Formula	Space group	System	lab value	Theory	Result
MoNb2S8V	P-6m2	phosphorus substitutional on sulfur (site 2 of 4), substitution level 1/24	-	PBEsol+DMFT	long-time d-shell moment in the paramagnet (maximum over sites) 0.564 μB; largest instantaneous d-shell moment m_inst 1.838 μB
alpha-quartz silicon dioxide	P3_221	-	band gap 9.0 eV (quartz, approximate)	M06-SX	computed largest spacing between adjacent energy levels near the Fermi level 8.146 eV; computed energy separation between the highest filled and lowest empty states 8.146 eV
TiV3In2C2	P3m1	Ta substituting for Ti, 1 in 4	-	hybrid DFT (HSE06)	electronic DOS in a window of about ±0.4 eV centered on the Fermi energy 0.426 states/eV per atom
(010)-oriented KNa2P surface	Pmmn	6.4 Å thick	-	DFT (PBEsol)	γ_surf 0.32 J/m²
BiO8Pd6	Fm-3m	neutral palladium vacancy, supercell size: 30 atoms	-	hybrid DFT (HSE06)	electronic DOS in a window of about ±0.4 eV centered on the Fermi energy 0.018 states/eV per atom
(100)-oriented Ga2In3Sb5 surface	I-4m2	9.0 Å thick	-	DFT (PBEsol)	EA 4.07 eV
Ga2Mg2Pt3	R-3m	-	-	r²SCAN+rVV10+SOC	electronic DOS in a window of about ±0.4 eV centered on the Fermi energy 0.226 states/eV per atom
(100)-oriented HfPV2 surface	Cmcm	8.3 Å thick	-	DFT (r2SCAN)	vacuum work function 3.55 eV
(110)-oriented Ga2LaY surface	P4/mmm	5.1 Å thick	-	r²SCAN+SOC	vacuum work function 2.96 eV
CdGe4O2S12Sr4Zn	P-4	-	-	hybrid DFT (HSE06)	heat of formation -1.37 eV atom⁻¹
CrIn2S2Se2	Imma	-	-	BEEF-vdW	magnetization M 0.46 μB per atom
Hf3S3Se5Ti	Pm	two-dimensional crystal, thickness 1 layer	-	HISS	EA 5.13 eV
MgZrF6 (magnesium hexafluorozirconate)	Fm-3m	vanadium substitutional on zirconium, substitution level 1/4	-	r²SCAN+rVV10	substitution energy 5.06 eV
(10-11)-oriented In2Li3 surface	R-3m	11.7 Å thick	-	WC	vacuum work function 3.35 eV
InLa2NSr	P4/mmm	neutral strontium vacancy, supercell size: 30 atoms	-	DFT (r2SCAN)	mean outward NN displacement Δr around the defect 0.089 angstrom; largest displacement magnitude among host-lattice atoms 0.565 angstrom
MoRh5Ga4	P4/mmm	-	-	hybrid DFT (HSE06)	electronic DOS in a window of about ±0.2 eV centered on the Fermi energy 0.327 states/eV per atom